First-principles data

rhombohedral Fe$_2$O$_3$ (iron oxide) (R-3c, rhombohedral) | DFT (PBEsol) | lattice constant a: 4.729 Å | lattice constant c: 13.27 Å | density: 6.191 g/cm³ | mean distance to the nearest neighbour: 1.880 Å | shortest distance between two atoms: 1.880 Å; vs observed: a = 5.04, c = 13.76 Å (hematite), density = 5240 kg/m³ (trigonal, 293 K)